YbFrSe₂ (space group R3̄m, no. 166) | r²SCAN+rVV10 | largest spin moment within a sphere 0.68 μB
Na2MnP5O15 (space group P21/m) | r²SCAN+U | largest spin moment within a sphere 3.37 μB | best other order less best altermagnet -2.9 meV per magnetic atom
IrCoNbMg (space group F4̄3m, no. 216) | r2SCAN meta-GGA | largest spin moment within a sphere 1.58 μB
MnMgTeO₆ (space group P3̄1c, no. 163) | r²SCAN+U | largest spin moment within a sphere 2.59 μB